First-principles data

amorphous InGaZnO4 cooled from the melt at 3 K/ps, O atom (of a hydroxyl; neighbours In at 2.14 Å (which has 5 O), In at 2.25 Å (5 O); H at 0.979 Å; 0.98 Å from the defect) at interstitial H (charge +1; as a hydroxyl; nearest metals In at 2.6 Å, In at 2.6 Å, In at 2.6 Å, Zn at 2.7 Å and Zn at 3.0 Å), broadening of 1 eV, energy axis shifted so the ZnO peak matches experiment | LAK with a full core hole on r2SCAN geometries (remark: such values missed their lab check; a learned potential made the glass) | onset energy of the oxygen K-edge NEXAFS spectrum at the 0.25 Mb level: 532.91 eV | absorption-weighted mean photon energy ⟨E⟩ at the O K edge from 528 to 548 eV: 539.21 eV | energy position of peak 1 of 3 in the O K-edge X-ray absorption near-edge structure: 534.1 eV | hν at the 2nd of 3 O K-edge absorption maxima: 536.8 eV | O K-edge XANES peak position (peak 3 of 3): 538.6 eV